crystal & system & method & length of the newly formed F-Mg bond in the product [Å] & length of the newly formed W-O bond in the product [Å] \\
\hline
bare MgO(100) & ligand transfer O* + WOF4 → O-WOF3* + F*, which hands F to a top Mg atom (originally bonded to 5 O), 1.41 nm² cell & r2SCAN+rVV10 & 1.99 & 1.86 \\